Q: What does PET-OMat-S (machine-learned potential) give for a 2D form of W₂MoS₆ (uniaxial ε = +4.8% along the shortest lattice translation)?
A: The energy relative to the unstrained structure is 23.16 meV/atom and the 2D uniaxial stress σ (positive in tension) is 5.019 N/m.

Q: What does GGA-PBE give for ScTlSe₂ [R3̄m] (-3.6% uniaxial deformation along [0001])?
A: The energy relative to the unstrained structure is 7.259 meV/atom and the σ (uniaxial, tension positive) is -2.377 GPa.

Task: estimate the rigid-ion Morse (force field) result for Li₂NiZrO₄ [C2/m] (-2.4% uniaxial deformation along [010]).
Answer: energy relative to the unstrained structure 4.826 meV/atom and σ (uniaxial, tension positive) -6.401 GPa

Task: estimate the GGA-PBE result for Y₂ZrO₅ [C2/c] (biaxially strained by +2.25% in the (001) plane, cell otherwise fixed).
Answer: energy relative to the unstrained structure 15.63 meV/atom and mean in-plane stress (negative in compression) 7.274 GPa

Q: What does PET-OMat-S (machine-learned potential) give for NaLiNi₂O₄ [C2/m] (biaxial ε_∥ = -1%, (001) plane)?
A: The energy relative to the unstrained structure is 1.546 meV/atom and the mean in-plane stress (negative in compression) is -2.648 GPa.

Task: estimate the MACE-MPA-0+D3(BJ) (machine-learned potential) result for ZrSnSe4 [P-3m1] (-2.4% biaxial strain in the (0001) plane).
Answer: energy relative to the unstrained structure 11.77 meV/atom and mean in-plane stress (negative in compression) -3.299 GPa

Q: What does GGA-PBEsol give for SnSSe [R3m] (-0.8% uniaxial deformation along [11̄00])?
A: The energy relative to the unstrained structure is 0.325 meV/atom and the σ (uniaxial, tension positive) is -0.502 GPa.

Task: estimate the PBE+D3(BJ) result for tungsten disulfide [P6₃/mmc] (biaxial ε_∥ = +0.8%, (0001) plane).
Answer: energy relative to the unstrained structure 1.983 meV/atom and mean in-plane stress (negative in compression) 2.375 GPa

Q: What does GGA-PBE give for TlO₄Cl [F4̄3m] (biaxial ε_∥ = +1.5%, (001) plane)?
A: The energy relative to the unstrained structure is 0.223 meV/atom and the mean in-plane stress (negative in compression) is 0.265 GPa.

Q: What does GGA-PBEsol give for iridium triantimonide [Im3̄] (+0.8% uniaxial deformation along [111])?
A: The energy relative to the unstrained structure is 0.710 meV/atom and the σ (uniaxial, tension positive) is 1.152 GPa.

Task: estimate the SevenNet-l3i5 (machine-learned potential) result for Fe₃CoPt₃Ni₅ [Pmm2] (biaxial ε_∥ = -1.5%, (001) plane).
Answer: energy relative to the unstrained structure 4.190 meV/atom and mean in-plane stress (negative in compression) -3.719 GPa

Task: estimate the SCAN result for cubic perovskite lanthanum aluminate (biaxial ε_∥ = +1.5%, (110) plane).
Answer: energy relative to the unstrained structure 6.601 meV/atom and mean in-plane stress (negative in compression) 6.692 GPa

Task: estimate the rev-vdW-DF2 result for Sc₂Ge₂Te₅ [P3̄m1] (biaxial ε_∥ = -1.2%, (0001) plane).
Answer: energy relative to the unstrained structure 2.305 meV/atom and mean in-plane stress (negative in compression) -1.053 GPa

Q: What does MACE-MPA-0 (machine-learned potential) give for MnCoPdNi [Pmm2] (biaxial ε_∥ = -2%, (001) plane)?
A: The energy relative to the unstrained structure is 10.52 meV/atom and the mean in-plane stress (negative in compression) is -6.501 GPa.

Q: What does PET-OMat-S (machine-learned potential) give for Cd5STe4 [R3m] (+0.8% uniaxial strain along [11-20])?
A: The energy relative to the unstrained structure is 0.240 meV/atom and the σ (uniaxial, tension positive) is 0.289 GPa.

Q: What does PET-OMAD-S (machine-learned potential) give for Ta4VC5 [I4/mmm] (+3% uniaxial strain along [100])?
A: The energy relative to the unstrained structure is 10.51 meV/atom and the σ (uniaxial, tension positive) is 10.77 GPa.

Q: What does MACE-MPA-0 (machine-learned potential) give for hcp cadmium [P6₃/mmc] (biaxial ε_∥ = -2%, (0001) plane)?
A: The energy relative to the unstrained structure is 5.187 meV/atom and the mean in-plane stress (negative in compression) is -1.942 GPa.

Q: What does GGA-PBEsol give for olivine-type magnesium thioaluminate (biaxial ε_∥ = +0.75%, (010) plane)?
A: The energy relative to the unstrained structure is 0.918 meV/atom and the mean in-plane stress (negative in compression) is 1.070 GPa.

Q: What does rigid-ion Morse (force field) give for rhombohedral barium titanate [R3m] (+1.6% uniaxial deformation along [0001]) (remark: doubtful)?
A: The energy relative to the unstrained structure is 3.067 meV/atom and the σ (uniaxial, tension positive) is 4.798 GPa.

Q: What does GFN1-xTB (tight binding) give for Ga₄AlAs₅ [I4̄] (biaxial ε_∥ = -2.4%, (001) plane)?
A: The energy relative to the unstrained structure is 7.479 meV/atom and the mean in-plane stress (negative in compression) is -2.219 GPa.

Task: estimate the DFT-LDA result for a 2D form of antimony telluride (uniaxial ε = +1.6% along the shortest lattice translation).
Answer: energy relative to the unstrained structure 1.532 meV/atom and 2D uniaxial stress σ (positive in tension) 0.983 N/m

Task: estimate the r²SCAN result for a sheet of BiSbTe3 (+4.5% biaxial strain in its plane).
Answer: energy relative to the unstrained structure 29.57 meV/atom and average in-plane stress (tensile positive) 2.948 N/m

Q: What does EAM (force field) give for PtAgCuAl [Pmmm] (+2.4% uniaxial deformation along [001]) (remark: doubtful: it relaxed to a cell whose proportions differ from the given one's by over 8%)?
A: The energy relative to the unstrained structure is 2.616 meV/atom and the σ (uniaxial, tension positive) is 2.431 GPa.

Q: What does GGA-PBE give for In3P2As [Cm] (-1% biaxial strain in the (001) plane)?
A: The energy relative to the unstrained structure is 1.969 meV/atom and the mean in-plane stress (negative in compression) is -1.169 GPa.